Compound; Space group; Case; Method; Remark; Result; lab value
Hf5TiN6; P-6m2, no. 187; bismuth substitutional on hafnium (Bi_Hf) (site 3 of 3), 1 in 20; hybrid DFT (HSE06); -; substitution energy 7.46 eV; -
MgBeSe2; Cm, no. 8; -; r2SCAN+D3(BJ)-ATM; -; energy of formation -1.14 eV/atom; -
Mg14CuBi; P-6m2, no. 187; lithium substitutional on magnesium (Li_Mg) (next to 12 Mg), 1 in 28; AM05; doubtful: it includes the strain energy of another functional's geometry; substitution energy -0.15 eV; -
InGa5AlP7; Imm2, no. 44; neutral gallium monovacancy (V_Ga) (site 3 of 5), 28-atom cell, from the pure elements; hybrid DFT (HSE06); doubtful: it includes the strain energy of another functional's geometry; defect formation energy 5.18 eV; -
KBa3Nb4O12; P4/mmm, no. 123; -; r2SCAN+SOC; -; density of states within about 0.4 eV of the Fermi level 0.230 states/eV per atom; -
Ta5Ru6Cu; Immm, no. 71; -; hybrid DFT (HSE06); -; calculated band gap 0.00 eV; -
Ti6ZnTe2; P-62m, no. 189; (10-10) surface, 6.1 Å film; DFT (r2SCAN); -; work function 3.61 eV; -
BaInTeO6; P312, no. 149; -; DFT (PBEsol); -; lowest optical phonon at the zone centre (negative if imaginary) 92.67 cm⁻¹; -
LaZnGa3; I4mm, no. 107; neutral lanthanum antisite on the zinc site (La_Zn), 25-atom cell; DFT (r2SCAN); -; density of states within about 0.4 eV of the Fermi level 0.321 states/eV per atom; -
VPtS2Se2; C2/m, no. 12; two-dimensional crystal, 1 layer; DFT (LDA); -; "density of states within about 0.2 eV of the Fermi level 0.506 states/eV per atom; spin polarisation near the Fermi level -13.33 %; largest spin moment on one atom 0.345 μB"; -
Ni3In; P63/mmc, no. 194; silver substitutional on nickel (Ag_Ni), 5.56% Ag; DFT (r2SCAN); doubtful; "spin polarisation near the Fermi level -36.38 %; net spin moment of the cell 3.682 μB"; -
GdNbO4; C2/c; (110) surface, 4.8 Å film; hybrid DFT (HSE06); -; electron affinity 1.58 eV; -
Au4Cu; I4/m, no. 87; (100) surface, 9.6 Å film; EAM (force field); -; surface energy 1.73 J/m2; Cu0.2Au0.8 (alloy): mean surface energy = 1.14 J/m² (1123 K)
Fe2CoAl4; I4/mmm; neutral Co vacancy, 28-atom cell; hybrid DFT (HSE06); doubtful: the average over energy may be far from the value at the Fermi level itself, and can even change the other way; density of states within about 0.4 eV of the Fermi level 0.295 states/eV per atom; -
Ti2Ta; P21/m, no. 11; niobium substitutional on titanium (Nb_Ti) (site 1 of 8), 1 in 32; DFT (r2SCAN); -; "lattice constant a 8.587 Å; lattice constant b 4.472 Å; lattice constant c 11.58 Å; mean distance from the doped site to its 14 nearest neighbours 3.038 Å; change in volume per atom 0.047 %"; -
Ag2In2S3O; Pm; -; DFT (r2SCAN); -; "shear modulus (Hill average) 23.01 GPa; Young's modulus (Hill average) 60.03 GPa; Poisson's ratio (Hill average) 0.305; longitudinal speed of sound in a polycrystal 3.794 km/s; transverse speed of sound in a polycrystal 2.011 km/s; elastic Debye temperature 245.1 K"; -